## amorphous Al2O3 surface at a coverage of 7.2 OH per nm², surface O atom (bonded to 2 Al, and to Ti of the adsorbate; 1.7 Å below the adsorbate-free surface's top heavy atom) beside intact adsorbed TiI4, at a coverage of 0.90/nm²
r²SCAN+rVV10 results
remark: one small patch, and a learned potential made the glass; the surface is metastable, as it has a lower form; partly dissociated, with a bond stretched by over 18%; a bond of the surface opens
length of the shortest oxygen–aluminum bond: 1.86 Å
length of the longest oxygen–aluminum bond: 1.89 Å
d(O–Ti_ads): 2.04 Å

## bare Al(111), O atom (bonded to 3 Al of the surface) of the adsorbed product of the step MoO2Cl2 → MoOCl2* + O*, coverage 0.91 per nm²
r²SCAN+rVV10 results
remark: the product may have lower forms
closest O–Al contact distance to the surface: 1.82 Å
longest adsorbate–surface O–Al bond: 1.84 Å
Δz above the uppermost heavy atom of the adsorbate-free surface: 0.8 Å